Simulation summary

1. Cd₇ZnS₈ [Imm2, orthorhombic], substitutional mercury impurity at the cadmium site (Hg_Cd) (site 3 of 4), 1 in 14: DFT (r2SCAN) lattice constant a 7.795 Å, lattice constant b 10.70 Å, lattice constant c 7.766 Å, mean distance from the doped site to its 6 nearest neighbours 2.763 Å, change in volume per atom 0.801 %
2. La2Fe2In [P4/mbm]: DFT (r2SCAN) lattice constant a 7.438 Å, lattice constant c 4.349 Å
3. Ti2Nb2C3 [P-1]: DFT (r2SCAN) lattice constant a 3.117 Å, lattice constant b 5.327 Å, lattice constant c 5.384 Å
4. Ca2RhNi3Sb4 [C222], Pd substituting for Ni (4-fold site), 1 in 9: DFT (r2SCAN) (remark: doubtful: the k-mesh, or the interpolation on it, may be too coarse) lattice constant a 6.303 Å, lattice constant b 6.351 Å
5. Ta₄CrMn [P4/mmm, tetragonal]: DFT (r2SCAN) lattice constant a 3.107 Å, lattice constant c 9.739 Å, density 14.67 g/cm³, mean distance to the nearest neighbour 2.662 Å, mean distance from Ta to its 14 nearest neighbours 2.927 Å
6. BaZn₂Ga₆ [P4/mmm, tetragonal], substitutional lithium impurity at the gallium site (Li_Ga) (10-fold site), 1 in 24: DFT (r2SCAN) lattice constant a 4.775 Å, lattice constant c 7.883 Å, mean distance from the doped site to its 10 nearest neighbours 2.757 Å, change in volume per atom -1.197 %
7. D88 Zr₅Si₃: DFT (r2SCAN) lattice constant a 7.991 Å, lattice constant c 5.579 Å; vs experimental value: a = 7.87, c = 5.547 Å (Mn5Si3 type)
8. RbCN₄HO [P-1, triclinic], substitutional phosphorus impurity at the carbon site (P_C), 1 in 6: DFT (PBEsol) lattice constant a 4.874 Å, lattice constant b 6.988 Å, lattice constant c 7.812 Å, mean distance from the doped site to its 3 nearest neighbours 1.638 Å, change in volume per atom 2.230 %